Computed values

1. elementary step Si₂Cl₆* → SiCl₂SiCl₃* + Cl* on NiSi₂(111) (Si termination) with CO pre-adsorbed at 5.2 per nm², 1.15 nm² surface supercell: r2SCAN+rVV10//rev-vdW-DF2 (remark: the same calculation in rev-vdW-DF2 missed its lab check on clean surfaces' barriers; the surface itself rearranges) activation barrier from the adsorbed reactant 1.05 eV, energy of the transition state relative to the gas-phase reactant 0.40 eV, energy of the transition state less that on the clean surface, both relative to the gas 0.11 eV